Computed values

## AgFe2S3 (P2_1/c)
r²SCAN shifted to the HSE06 gap results
refractive index at long wavelengths: 2.80
electronic permittivity: 7.87
refractive index at 589 nm: 3.29
birefringence at long wavelengths: 0.167
birefringence at 589 nm: 0.253
onset of direct absorption at 1 per μm: 2.35 eV

## MgVIr2 (P4/mmm)
r2SCAN meta-GGA results
colour CIELAB (L*): 78
colour CIELAB (a*): 1
colour CIELAB (b*): -1
colour CIELAB (C*): 2

## K3ScU2O9 (P-3m1)
r2SCAN meta-GGA results
calculated least direct gap: 2.15 eV
calculated band gap with spin-orbit coupling: 1.80 eV

## TaRhGe (P-6m2)
r2SCAN meta-GGA results
reflectance (450 nm): 64 %
reflectance (550 nm): 53 %
reflectance (633 nm): 57 %
reflectance (650 nm): 57 %